DFT results

bare Ir(111) surface, ordered monolayer of the phosphonic acid C8H19O3P (R-PO(OH)2 → RPO3H* + ½ H2, R = octyl), 4.49 molecules per nm², 2 per cell; rev-vdW-DF2 (remark: not checked against measurements); substrate workfunction (WF) before SAM deposition: 5.78 eV
rock-salt MgO with 1 Be for Mg in 16 formula units, (111) film clamped to the lattice of NbN, space group Cm, pseudocubic axes a ≤ b ≤ c; DFT-LDA (remark: the same calculation in PBEsol on the r2SCAN+rVV10 structure missed its lab check); aa component of the electronic dielectric tensor: 3.22; ε∞ (E ∥ b): 3.23; optical permittivity ε∞ along c: 3.23
the gas-phase dissociative ionization e⁻ + Nb(OH)2 → Nb(OH) + OH⁺ + 2 e⁻; B2GP-PLYP-D3(BJ)//ωB97X-D3(BJ) (remark: not checked against measurements); thermochemical threshold Eth(0 K): 18.60 eV
the aqueous oxidation of the Ge-H bond of GeH(GeH3)(OH)-H (a cluster model of germanium) by HO2⁻, 3 further explicit waters, etchant at 1 mol/L, multistep oxidation; r2SCAN-D4/SMD//B3LYP-D4 (remark: this method missed its lab check; no saddle was found, so a constrained structure stands in for it); G(TS1) − G(separated reactants) for Ge–O formation at 25 °C: 24.0 kJ mol⁻¹
O vacancy in Ru(0001)/a-SiO₂/Ru(0001) with Δn_O = +1.1 nm⁻², 10.3 Å from the electrode's outer plane at interface 2, in the amorphous SiO2, at a site bonded to 2 Si, 10.5×10¹³ per cm²; r2SCAN meta-GGA (remark: one site in one model); charge state adopted at the electrode's Fermi energy: 0.00 e; number of electrons transferred from the defect to the electrode (Bader): 0.00; minimum Si-Si distance across the vacant site: 2.40 Å
reaction Si2* → 2 Si* on Co/Si-terminated CoSi(100); rev-vdW-DF2 (remark: this method missed its lab check; the saddle has no imaginary mode on a rigid slab; the top lies below the separated reactants or products); reaction barrier measured from the adsorbed reactant: 0.29 eV
Pt_Si in IrSi(011) (Si termination, depth 1.5 Å), axes b < a < c; rev-vdW-DF2; Pt z-coordinate relative to the top atoms of the clean slab (positive towards vacuum): -1.57 Å; off-site displacement of Pt: 0.34 Å; nearest-neighbor Pt–Si distance: 2.46 Å; nearest-neighbor Pt–Ir distance: 2.60 Å; Bader charge on Pt: -0.40 e; largest atomic displacement in the host lattice: 0.53 Å
gas-phase reaction Zn(OEt)2 → Zn(OH)(OEt) + C2H4; transition-state theory on CCSD(T)//PBE0-D3(BJ) (remark: not checked against measurements); log10(k∞/s⁻¹) at 200 °C: -14.4; log10(k∞/s⁻¹) at 300 °C: -9.4; log10(k∞/s⁻¹) at 400 °C: -5.9
amorphous Si3N4 with 4.3 NH2 and 4.3 NH per nm², reaction N-H* + HfCl4 → N-HfCl3* + HCl at a full inhibitor layer of methanesulfonic acid (bound by MeSO3H + NH2* → CH3SO3* + NH3; 3.4 per nm²), less one molecule per cell,, 1.16 nm² cell, gas at 10 Pa; transition-state theory on r2SCAN+rVV10 (remark: not checked against measurements; an unconfirmed saddle; its edge-sharing tetrahedra may be unusually reactive; one patch of a glass that a learned potential made; the slab has a lower form; with estimated vibrations); log10 of the net rate per site in s⁻¹ at 150 °C, ignoring competing reactions: -0.5; log10 of the net rate per site in s⁻¹ at 250 °C, ignoring competing reactions: 0.0; log10 of the net rate per site in s⁻¹ at 350 °C, ignoring competing reactions: -0.2
methyl-terminated amorphous SiO₂ with residual OH (2.8 Si-CH₃ and 1.4 OH per nm²), a model of SiOCH, reaction PhCOOH → C7H5O2* + H* (by O-H scission, opening one of the surface's Si-O bonds; PhCOOH = benzoic acid), 1.45 nm² cell, gas at 10 Pa; transition-state theory on r2SCAN+rVV10 (remark: this method missed its lab check on sticking probabilities; one patch of a glass that a learned potential made; the product can fall back, so it assumes a further step that takes 1 s; the slab may have a lower form; with estimated vibrations); log10 of the net rate per site in s⁻¹ at 150 °C, ignoring competing reactions: -15.0; log10 of the net rate per site in s⁻¹ at 250 °C, ignoring competing reactions: -15.0; log10 of the net rate per site in s⁻¹ at 350 °C, ignoring competing reactions: -14.9; log10 of the net rate per site in s⁻¹ at 450 °C, ignoring competing reactions: -14.8
Si(111), with one CH3 on each top Si atom, O atom (in CO2; bonded to C) of reacted CO2 (turned into C2H3O2 (with CH3 from the slab, on Si)), coverage 0.87 per nm²; PBEsol ΔSCF on r2SCAN+rVV10 geometries (remark: not checked against measurements; other products may be lower; less sure, as electrons probably drifted into a level that the hole pulls down); O 1s core-level shift with respect to C-bound O in gaseous CO₂: -5.67 eV
Si-N bond breaking by aqueous N(CH₃)₄⁺/OH⁻ etchant in the Si nitride model cluster Si(NH₂)₃-NH₂, 3 further explicit waters, etchant at 1 mol/L, its parts already together, associative path; LC-ωPBE-D3(BJ)/SMD//B3LYP-D4 (remark: this method missed its lab check; in ωB97M-V/SMD it lies below a neighboring minimum, so is no barrier from that side); TS2 free energy referenced to the free reactants (H-transfer step, T = 25 °C): 42.3 kJ mol⁻¹
~10 Å melt-quenched TiN barrier between hcp Ru(0001) contacts, the lowest in energy of 3 small samples, listed from the bottom up, close-packed rows parallel; DFT (PBEsol) (remark: the same calculation in r2SCAN missed its lab check; a learned potential made the glass); rigid W_sep at the weakest rigid cut: 4.39 J/m^2; relaxed separation work at the cut weakest under rigid separation: 2.27 J/m^2; W_sep (rigid), lower Ru to TiN: 4.89 J/m^2; rigid work of adhesion of the TiN/top Ru interface: 4.39 J/m^2
gas-phase dissociative ionization e⁻ + CH2=CMeCOOMe → CH3C(CH2)C(O)OCH2 + H⁺ + 2 e⁻, parent molecule: methyl methacrylate; CCSD(T)//ωB97X-D3(BJ) (remark: a structure keeps a stray imaginary mode); thermochemical threshold Eth(0 K): 17.81 eV
Mg in place of Ga with additional H near the interface of amorphous SiO₂ atop amorphous InGaZnO₄ in model 2, 3.9 Å into the amorphous InGaZnO4 from interface 1; HISS (remark: one site in one model; shallow levels aren't counted); equilibrium trap charge state with EF at Ev of a-InGaZnO₄: 2 e; most stable charge state when EF lies at the CBM of a-InGaZnO₄: 0.00 e
amorphous InGaZnO4, Ga atom (neighbours O at 1.83, 1.86, 1.86 and 1.87 Å; nearest metal Zn at 2.81 Å; 2.53 Å from the defect) at interstitial H (charge 0; as H on metal; nearest metals Zn at 2.0 Å, Ga at 2.3 Å, Ga at 2.5 Å, Zn at 2.6 Å and Zn at 2.7 Å); HSE06 on r2SCAN geometries (remark: a learned potential made the glass; the structure isn't a minimum in HSE06; this method's Ga and In couplings were 30 to 70% too small in two measured radicals; the isotropic part lacks core polarization; this form is never the stable one in HSE06); isotropic hyperfine parameter for ⁶⁹Ga: -30.1 MHz; ⁶⁹Ga hyperfine tensor principal component with the smallest absolute value: -28.7 MHz; ⁶⁹Ga hyperfine principal value (intermediate in magnitude): -30.5 MHz; principal value of A(⁶⁹Ga) with the largest magnitude: -31.1 MHz